First-principles data

diffusion of an interstitial Ru atom along the Σ5[001](310) symmetric tilt GB in RuAl (CsCl structure) by DFT (PBEsol) (remark: not checked against measurements) -> defect segregation energy, E_seg, from the RuAl bulk to the boundary (negative for attraction) -3.80 eV
diffusion of the Al vacancy along the coincidence interface of RuAl(110) with Ti-terminated TiN(111), matched at 13:21 surface cells, rotated by 11.3°, TiN strained by 1.7% and -1.2% by DFT (r2SCAN) (remark: this method missed its lab check; an idealized interface; not relaxed in its magnetic state) -> defect segregation energy, E_seg, from the RuAl bulk to the boundary (negative for attraction) -0.91 eV
diffusion of the Ru vacancy along the coincidence interface of RuAl(110) with Ti(0001), 10:18 lattice match, 5.3° rotation, strains of -2.2% and -4.2% in Ti by DFT (PBEsol) (remark: the same calculation in r2SCAN missed its lab check; an idealized interface) -> defect segregation energy, E_seg, from the RuAl bulk to the boundary (negative for attraction) -0.18 eV